Simulation summary

According to rev-vdW-DF2//r2SCAN+rVV10, the etch step (*Ge)2(*SiH)GeH + H2O2(g) → (*Ge)(*SiH)GeH(OH) + *Ge(OH) (H2O2 breaking the Ge-Ge back bond) on Si$_{0.5}$Ge$_{0.5}$(100) (2×1) reconstruction with one H on each atom of the dimers (1.22 nm² cell) (remark: r2SCAN+rVV10 missed its lab check on barriers; a higher saddle may lie on the way; a lower path may exist; a structure isn't fully relaxed; one random arrangement of the alloy; other bonds change too; the etchant has already bound at the start; the saddle covers only part of the step; the saddle may be that of another motion) has a barrier for the reverse step, starting from an intermediate of 4.96 eV. At the HSE06-D3(BJ)//r2SCAN+rVV10 level, the etch step (*Ge)2(*GeH)Ge(OH) + HCl(g) → (*Ge)2(*GeH)GeCl + H2O(g) (HCl replacing OH) on Ge(100)-(2×1) surface with one OH and one H per dimer (all OH on the same side of the dimer row) (at the Ge that starts bonded to O at 1.80, Ge at 2.44, Ge at 2.45 and Ge at 2.52 Å, whose 1.80 Å bond breaks, 1.28 nm² cell) (remark: r2SCAN+rVV10 missed its lab check on barriers; a higher saddle may lie on the way; the saddle covers only a later part of the step; the saddle covers only part of the step) shows a reverse barrier from the adsorbed products of 0.69 eV. According to r2SCAN+rVV10, the etch step (*O)3Ti(OH) + HF(g) + H2O(g) → (*O)3TiF + H2O(g) + H2O(g) (HF replacing OH, with H2O as the proton's relay; Ti in place of the reacting Si atom) on α-cristobalite SiO2(101) with 4.9 single silanols per nm² (1.63 nm² cell) (remark: this method missed its lab check on barriers; a barrierless path may exist; a higher saddle may lie on the way; the saddle covers only a later part of the step; the saddle covers only part of the step) has a reverse barrier from the adsorbed products of 0.14 eV. At the RPBE level, a Si DB (back bonds: 2 Ge, 1 O) near the HfO$_{2}$/SiO$_{2}$/Si$_{0.75}$Ge$_{0.25}$(001) interface (Si$_{0.75}$Ge$_{0.25}$ pseudomorphic to Si) (0.4 Å into the Si0.75Ge0.25 from interface 4, the lower (001) face of Si0.75Ge0.25 against SiO2, total charge 0, reaction: Si-H → bare Si + H on a nearby anion) (remark: one path at one site in one model; the end is hardly a minimum; the products have a lower arrangement; no saddle lies above both ends; the same calculation in HSE06 missed its lab check) shows an E$_{TS}$ − E$_{FS}$ of 0.00 eV. At the r2SCAN+rVV10 level, the etch step (*N)2Si(OH)2 + H2O(g) → (*N)Si(OH)3 + *NH (H2O breaking the Si-N back bond; once the site has reacted with 1 H2O; the site also has a dative bond to *NH2) on β-Si$_{3}$N$_{4}$ (0001) slab with 6.0 surface NH$_{2}$ and 6.0 surface NH per square nanometer (1.50 nm² cell) (remark: this method missed its lab check on barriers; a higher saddle may lie on the way; a lower path may exist; other bonds change too) shows an E$_{b}$,rev of 2.00 eV. According to RPBE//r2SCAN+rVV10, the reaction Si2H6(g) + Cl* → SiH3* + SiH3Cl(g) (exchange with a surface group; the two bonds swap partners) at a surface Si atom that is rebonded to a step on Cl/Si(001)-(2×1) with rebonded SB-type steps (4.73 nm² cell) (remark: not checked against measurements; other bonds change too; the product isn't quite the equation's) has a reverse barrier from the adsorbed products of 0.51 eV. According to r²SCAN, a regular Al-O bond near the interface of Al2O3 on As-terminated In0.5Ga0.5As(001) (1.0 Å into the amorphous Al2O3 from interface 1, the upper As-terminated (001) face of In0.5Ga0.5As against Al2O3, total charge 0, reaction: Al-O + H2O → Al-OH + H-O) (remark: one path at one site in one model; the bonds that change differ from those named; not checked against measurements) has an E$_{TS}$ − E$_{FS}$ of 2.72 eV. According to r2SCAN+rVV10, three-coordinated Si defect (2 × N, 1 × O neighbors) near the interface of Si(001) with Si$_{4}$O$_{5}$N$_{2}$ (1.9 Å into the amorphous Si4O5N2 from interface 1, total charge 0, reaction: Si-H + NH3 → Si-NH2 + H2) (remark: one path at one site in one model; a route with other bond changes is lower; an end point may not be fully relaxed; more than one step, with one saddle converged; not checked against measurements) has an E$_{TS}$ − E$_{FS}$ of 2.55 eV. According to RPBE//r2SCAN+rVV10, the etch step *AsH2 + *AsH → *As + AsH3(g) (AsH3 forming from AsH2 and a neighbouring AsH; once the site has reacted with 3 HF) on bare (110) facet of In$_{0.5}$Ga$_{0.5}$As (1.46 nm² cell) (remark: not checked against measurements; a higher saddle may lie on the way; the alloy is an ordered stand-in; the initial surface may have a lower form; the saddle covers only a later part of the step; the saddle covers only part of the step) has a reverse barrier from the adsorbed products of 0.24 eV. According to HISS, regular Si-Si bond near the SiO$_{2}$/Si(001) interface (0.2 Å into the amorphous SiO2 from interface 2, total charge 0, reaction: Si-Si + HCl → Si-Cl + H-Si) (remark: one path at one site in one model; an end point may not be fully relaxed; more than one step, with one saddle converged; the path dips below its end; not checked against measurements) has an E$_{TS}$ − E$_{FS}$ of 1.03 eV. According to HISS, a Si dangling bond (backed by three Si, a centre of the Pb family) near the interface of Si2N2O on Si(001) (0.8 Å into the Si from interface 1, total charge 0, reaction: Si-H + HF → Si-F + H2) (remark: one path at one site in one model; an end point may not be fully relaxed; more than one step, with one saddle converged; not checked against measurements) has an E$_{TS}$ − E$_{FS}$ of 1.41 eV. According to HSE06, an O vacancy near the SiO$_{2}$/strained-Si$_{0.75}$Ge$_{0.25}$(001) interface, strain set by Si (0.9 Å into the Si0.75Ge0.25 from interface 1, total charge 0, reaction: Si-Si + H2 → Si-H + H-Si) (remark: one path at one site in one model; not checked against measurements) has an E$_{TS}$ − E$_{FS}$ of 2.07 eV. At the HSE06 level, a Si dangling bond with two C back-bonds and one N back-bond near the nitridated SiO$_{2}$/4H-SiC(11$\bar{2}$0) interface (0.6 Å into the 4H-SiC from interface 1, total charge 0, reaction: Si• + HF → Si-F + H) (remark: one path at one site in one model; the products have a lower arrangement; not checked against measurements) shows an E$_{TS}$ − E$_{FS}$ of 1.14 eV and a reaction energy, ΔE of -0.30 eV. At the r2SCAN+rVV10 level, V_O near the a-SiO$_{2}$/a-InGaZnO$_{4}$ interface, model 2 (2.1 Å into the amorphous InGaZnO4 from interface 2, total charge 0, reaction: the O vacancy + H2 → 2 H on its cations) (remark: one path at one site in one model; the H2 is bound to the site; a lower spin state wasn't relaxed; not checked against measurements) shows an E$_{TS}$ − E$_{FS}$ of 1.07 eV.